Calculated properties

Q: What does LAK with a full core hole on r2SCAN geometries give for an O atom (neighbours Ga at 1.86 Å (which has 4 O), Ga at 1.91 Å (4 O), In at 2.10 Å (5 O); 1.48 Å from the defect) at an O vacancy (charge +2; the missing O was bonded to 1 In and 2 Ga; nearest metals Ga at 1.9 Å, In at 2.0 Å, Ga at 2.2 Å, In at 2.9 Å and Ga at 3.6 Å) in amorphous multicomponent oxide with In, Ga and Zn cations in a mole ratio of 2:3:1 (broadened by 1 eV, energy scale aligned to the experimental peak of ZnO) (remark: such values missed their lab check; a learned potential made the glass; includes a lasting rearrangement of the glass)?
A: The O K-edge onset energy (σ = 0.25 Mb) is 532.37 eV, the center of gravity of the O K-edge absorption from 528 to 548 eV is 538.64 eV, the position of the 1st of 4 absorption peaks at the O K edge is 533.6 eV, the O K-edge absorption peak energy (2nd of 4 peaks) is 535.7 eV, the position of the 3rd of 4 oxygen K-edge X-ray absorption peaks is 540.6 eV and the O K-edge XAS peak position (4th of 4 peaks) is 546.1 eV.

Q: What does LAK with a full core hole on r2SCAN geometries give for an O atom (neighbours Ga at 1.80 Å (which has 4 O), Zn at 2.08 Å (4 O), In at 2.12 Å (5 O)) in amorphous multicomponent oxide with In, Ga and Zn cations in a mole ratio of 4:2:3 (quenched sample no. 6, free of defects, convolved with a 1 eV broadening function, energies calibrated on the observed peak of ZnO) (remark: such values missed their lab check; a learned potential made the glass)?
A: The O K-edge onset energy (σ = 0.25 Mb) is 531.91 eV, the center of gravity of the O K-edge absorption from 528 to 548 eV is 538.35 eV, the position of the 1st of 2 absorption peaks at the O K edge is 534.3 eV and the O K-edge absorption peak energy (2nd of 2 peaks) is 543.4 eV.

Q: What does r2SCAN with half a core hole give for an O atom (neighbours Ga at 1.88 Å (which has 4 O), In at 2.13 Å (6 O), In at 2.26 Å (6 O)) in amorphous multicomponent oxide with In, Ga and Zn cations in a mole ratio of 3:2:1 (quenched sample no. 5, free of defects, convolved with a 1 eV broadening function, energies calibrated on the observed peak of ZnO) (remark: such values missed their lab check; a learned potential made the glass)?
A: The O K-edge onset energy (σ = 0.25 Mb) is 531.71 eV, the center of gravity of the O K-edge absorption from 528 to 548 eV is 538.17 eV and the X-ray energy at which the O K-edge absorption has its only peak is 534.4 eV.

Task: estimate the LAK with a full core hole on r2SCAN geometries result for an O atom (of a hydroxyl; neighbours Ga at 2.15 Å (which has 5 O), In at 2.16 Å (5 O), In at 2.35 Å (6 O); H at 0.979 Å; 0.98 Å from the defect) at interstitial H (charge +1; as a hydroxyl; nearest metals Ga at 2.5 Å, In at 2.6 Å, In at 2.9 Å, Ga at 3.1 Å and Ga at 3.2 Å) in amorphous In-Ga oxide (In:Ga = 1:1) (1 eV broadening, energy scale calibrated to ZnO's measured peak) (remark: such values missed their lab check; a learned potential made the glass).
Answer: O K-edge onset energy (σ = 0.25 Mb) 533.56 eV, center of gravity of the O K-edge absorption from 528 to 548 eV 539.10 eV, position of the 1st of 2 absorption peaks at the O K edge 536.5 eV and O K-edge absorption peak energy (2nd of 2 peaks) 539.7 eV